Compound & Symmetry & System & Theory & Result \\
\hline
calcium lanthanum sulphide & Pbam & - & r2SCAN & mean atomic volume 26 Å³ per atom \\
VBeLiO4 & I2_12_12_1 & - & r2SCAN & mean atomic volume 10 Å³ per atom \\
RbAlO4H4 & I-4 & - & r2SCAN+rVV10 & calculated minimum direct band gap 5.75 eV \\
BaRb3I5 & P6_3/mmc & - & r2SCAN & mass density 3.21 g cm⁻³; decomposition energy (negative if stable) 112 meV per atom; E_coh per atom 2.92 eV per atom \\
Cs3NiC3N3 & P-62m & - & r2SCAN & formation energy per atom -0.4 eV per atom \\
Lu3Li3Te2O12 & R3 & - & HSE06 & calculated minimum direct band gap 5.38 eV; mass density 6.65 g cm⁻³ \\
AlSr2AsO6 & Fm-3m & - & r2SCAN & mass density 5.77 g cm⁻³; decomposition energy (negative if stable) 115 meV per atom \\
lithium pertechnetate & P2/c & - & r2SCAN & electronic contribution to the dielectric constant from r2SCAN 4.53 \\
Ni2LiSi & Fm-3m & - & isotropic Eliashberg theory in r2SCAN & isotropic Eliashberg Tc (r2SCAN) 0.0 K \\
SrCrCl4 & I4/mcm & - & harmonic phonons (r2SCAN+U+rVV10, with PBE+U's Born charges) & lowest q = 0 optical phonon wavenumber at the r2SCAN+U level (negative for an unstable mode) 46 cm-1; r2SCAN+U maximum zone-center phonon frequency without the nonanalytic correction 314 cm-1; wavenumber of the softest cell-doubling mode from r²SCAN+U (negative when imaginary) 17 cm-1; frequency of the most unstable phonon mode from r²SCAN+U (negative, or 0 if all modes are stable) 0 cm-1; maximum phonon frequency ω_max calculated with r²SCAN+U 355 cm-1; average vibrational frequency from r2SCAN with a Hubbard U correction 160 cm-1 \\
cubic perovskite barium ruthenium trioxide & Pm-3m & non-spin-polarized & r2SCAN & bulk elastic modulus 186 GPa \\
CuNa2Te2 & I4/mmm & - & r2SCAN+rVV10 & mean atomic volume 26 Å³ per atom \\
Zr2Cu4Zn & R-3m & - & r2SCAN & formation energy per atom -0.2 eV per atom \\
MnLa3P3Se & R3m & - & r2SCAN & bulk elastic modulus 67 GPa \\
AgLuSe2 & P2_12_12_1 & - & r2SCAN+rVV10 & total magnetic moment per atom 0.0 μB/atom \\
Ir2LuB2 & P4/nmm & non-spin-polarized & r2SCAN & mean atomic volume 13 Å³ per atom \\